At the r2SCAN level, an O atom (bonded to 3 Ga; 2.82 Å from the defect) at an O vacancy holding one H (charge -1; as H on metal; the missing O was bonded to 3 In and 1 Ga; nearest metals Ga at 1.9 Å, In at 2.6 Å, In at 2.7 Å, In at 3.1 Å and Ga at 3.2 Å) in InGaZnO₄ in a low-density amorphous state at 5.53 g/cm³ (remark: not checked against measurements; a learned potential made the glass; metals trap two of the electrons, and in HSE06 such forms are almost never as stable as charge +1; includes a lasting rearrangement of the glass; without the cell's charged background, about 0.2 eV higher per unit of positive charge; with the core hole its sign may differ) shows an O 1s BE shift (initial state only) vs. mean O BE of the defect-free film of 0.22 eV and an initial-state oxygen 1s core-electron binding energy minus that of the same atom without the defect of 0.07 eV.